Simulation summary

Crystal & Space group & Theory & Remark & E_f [eV/atom] \\
\hline
hexagonal Cr3Fe & P6_3/mmc, no. 194 & RPA@r2SCAN & doubtful: it includes the strain energy of another functional's geometry & 0.34 \\
In2Al3N4P & I-4m2 & PET-OMAD-S (machine-learned potential) & - & -0.73 \\